Calculated properties

At the EAM (force field) level, CoFeNi₂ [P4mm] (+2% strain along [001], no Poisson relaxation) shows a strain-induced change in total energy of 2.628 meV atom⁻¹ and a uniaxial tensile stress (negative in compression) of 3.694 GPa.
According to MACE-MPA-0 (machine-learned potential), Ir2PtCuAl8 [C222] (+2.4% uniaxial strain along [001]) has a strain-induced change in total energy of 5.100 meV atom⁻¹ and a uniaxial tensile stress (negative in compression) of 4.324 GPa.
At the PET-MAD-S 1.6 (machine-learned potential) level, Al3PAs2 [P3m1] (+0.5% biaxial strain in the (11-20) plane) shows a strain-induced change in total energy of 0.565 meV atom⁻¹ and an average in-plane stress (σxx + σyy)/2 (tensile > 0) of 0.786 GPa.
According to SevenNet-0 (machine-learned potential), KCrAs2S7 [C2] (+0.8% biaxial strain in the (001) plane) has a strain-induced change in total energy of 0.465 meV atom⁻¹ and an average in-plane stress (σxx + σyy)/2 (tensile > 0) of 0.342 GPa.
According to PBE+SOC, CuAu-ordered Ga2PAs [P-4m2] (-3% biaxial strain in the (001) plane) has a strain-induced change in total energy of 16.16 meV atom⁻¹ and an average in-plane stress (σxx + σyy)/2 (tensile > 0) of -3.970 GPa.
According to DFT (PBEsol), a 2D form of TiPBr (+3% in-plane uniaxial strain perpendicular to the shortest lattice vector, other dimensions fixed) has a strain-induced change in total energy of 10.57 meV atom⁻¹ and an in-plane uniaxial stress (+ tensile, − compressive) of 3.813 N/m.
At the SevenNet-l3i5 (machine-learned potential) level, Mg₂AgSn₂ [I4₁/amd] (ε_biax = +2.25% in the (100) plane) shows a strain-induced change in total energy of 3.588 meV atom⁻¹ and an average in-plane stress (σxx + σyy)/2 (tensile > 0) of 1.053 GPa.
According to vdW-DF2, Cd₃SeTe₂ [P3m1] (-3.6% uniaxial strain parallel to [0001]) has a strain-induced change in total energy of 5.483 meV atom⁻¹ and a uniaxial tensile stress (negative in compression) of -1.244 GPa.
According to rev-vdW-DF2, Bi2S3 [R-3m] (-0.75% biaxial strain in the (0001) plane) has a strain-induced change in total energy of 0.945 meV atom⁻¹ and an average in-plane stress (σxx + σyy)/2 (tensile > 0) of -0.735 GPa.
At the DFT (PBE) level, InAlAsSb [R3m] (-0.5% uniaxial strain parallel to [0001]) shows a strain-induced change in total energy of 0.198 meV atom⁻¹ and a uniaxial tensile stress (negative in compression) of -0.420 GPa.
According to DFT (PBE), zincblende indium nitride (+1% uniaxial strain parallel to [111]) has a strain-induced change in total energy of 0.843 meV atom⁻¹ and a uniaxial tensile stress (negative in compression) of 1.951 GPa.
According to RPBE, silver sulfide [Cmcm] (-1.5% biaxial (001) strain at constant perpendicular cell length) has a strain-induced change in total energy of 2.817 meV atom⁻¹ and an average in-plane stress (σxx + σyy)/2 (tensile > 0) of -1.488 GPa.